DFT results

compound & case & method & remark & ¹⁷⁷Hf HFC principal value Aii (lowest in magnitude) [MHz] & intermediate-magnitude principal value of the ¹⁷⁷Hf hyperfine tensor [MHz] & largest-magnitude principal value of the ¹⁷⁷Hf hyperfine tensor [MHz] \\
\hline
monoclinic hafnium oxide & Zr_Hf, charge -1, spin 1/2, about C1 symmetry, nucleus: Hf with 7 O at 2.07 to 2.25 Å, 3.32 Å from the atom with the most spin & HSE & hardly checked against measurements for such a metal; the orbital term is left out, and may be large; the isotropic part lacks core polarization & -5.51 & -13.3 & -14.8 \\